| crystal | system | theory | remark | result |
|---|---|---|---|---|
| Ti$_{5}$Si$_{3}$ film grown by thermal ALD from sequential Ti(C$_{6}$H$_{6}$)$_{2}$ and SiH$_{2}$I$_{2}$ exposures, in that order, on Si/Ti-terminated Ti$_{5}$Si$_{3}$(0001) | doses: 10 Pa for 2 s then 100 Pa for 10 s, with 5 s purges | a mean-field microkinetic model on r²SCAN+rVV10//rev-vdW-DF2 (worse than guessing on published processes) | this model missed its lab check; growth from the precursor alone may be false; the model has no sink for the precursor's carbon, so any that stays limits growth; no growth of Ti5Si3, with solid SiC favoured; that may be false, as this functional puts deposition too far uphill | net Si GPC at 300 °C 0.00 atoms/nm²; net Ti GPC at 300 °C 0.00 atoms/nm²; net Si GPC at 400 °C 0.00 atoms/nm²; net Ti GPC at 400 °C 0.00 atoms/nm² |
| two-step thermal ALD of TiSi$_{2}$ (Ti(CH$_{3}$)Cl$_{3}$ → SiH$_{3}$N(CH$_{3}$)$_{2}$) on the Si-terminated (021) face of C49-TiSi$_{2}$ (axis convention a < c < b) | doses: 10 Pa for 2 s then 100 Pa for 10 s, with 5 s purges | a mean-field microkinetic model on rev-vdW-DF2 (worse than guessing on published processes) | this model missed its lab check; the model has no sink for the precursor's carbon, so any that stays limits growth; no growth of TiSi2, with solid C favoured; that may be false, as this functional puts deposition too far uphill | net Si GPC at 400 °C 0.00 atoms/nm²; net Ti GPC at 400 °C 0.00 atoms/nm² |
| thermal atomic layer deposition of CoSi$_{2}$ on the Si-terminated CoSi$_{2}$(111) surface from Co(iPr-amd)2, followed by SiH$_{4}$ and then H$_{2}$ | doses: 10 Pa for 2 s then 100 Pa for 10 s then 100 Pa for 10 s, with 5 s purges, iPr-amd: N,N'-diisopropylacetamidinate | a mean-field microkinetic model on rev-vdW-DF2 (worse than guessing on published processes) | this model missed its lab check; growth from the precursor alone may be false; the precursor already loosens a ligand as it lands; the model has no sink for the precursor's carbon, so any that stays limits growth; saturation is unsure, as dense layers rebuild the surface; no growth of CoSi2, with solid SiC favoured; that may be false, as this functional puts deposition too far uphill | net Si GPC at 100 °C 0.0080 atoms/nm² |
| thermal ALD of TiSi on Si-terminated TiSi(210) (axes b < c < a) from TiCl4, then SiH3N(CH3)2 | doses: 10 Pa for 2 s then 100 Pa for 10 s, with 5 s purges | a mean-field microkinetic model on optB88-vdW//rev-vdW-DF2 (worse than guessing on published processes) | this model missed its lab check; some by-products' volatility is assumed; saturation is unsure, as dense layers rebuild the surface; no growth of TiSi, with solid C favoured; that may be false, as this functional puts deposition too far uphill | net Si GPC at 200 °C 0.00 atoms/nm²; net Ti GPC at 200 °C 0.00 atoms/nm² |
| ZrCl$_{4}$/Si$_{3}$H$_{8}$ thermal ALD of ZrSi$_{2}$ on the Si-terminated ZrSi$_{2}$(021) surface (axes c < a < b) | doses: 10 Pa for 2 s then 100 Pa for 10 s, with 5 s purges | a mean-field microkinetic model on optB88-vdW//rev-vdW-DF2 (worse than guessing on published processes) | this model missed its lab check; some by-products' volatility is assumed; no growth of ZrSi2; that may be false, as this functional puts deposition too far uphill | net Si GPC at 100 °C 0.00 atoms/nm²; net Zr GPC at 100 °C 0.00 atoms/nm²; net Si GPC at 200 °C 0.00 atoms/nm²; net Zr GPC at 200 °C 0.00 atoms/nm²; net Si GPC at 300 °C 0.045 atoms/nm²; net Zr GPC at 300 °C 0.023 atoms/nm² |
| WSi$_{2}$ film grown by thermal ALD from successive W(C$_{6}$H$_{6}$)$_{2}$, SiHCl$_{3}$ and H$_{2}$ exposures, in that order, on Si-terminated tetragonal-phase WSi$_{2}$(112) | doses: 10 Pa for 2 s then 100 Pa for 10 s then 100 Pa for 10 s, with 5 s purges | a mean-field microkinetic model on rev-vdW-DF2 (worse than guessing on published processes) | this model missed its lab check; the model has no sink for the precursor's carbon, so any that stays limits growth; some by-products' volatility is assumed; no growth of WSi2; that may be false, as this functional puts deposition too far uphill; the lack of growth may be false, as a ligand can't leave in the model | net Si GPC at 100 °C 0.00 atoms/nm²; net W GPC at 100 °C 0.00 atoms/nm² |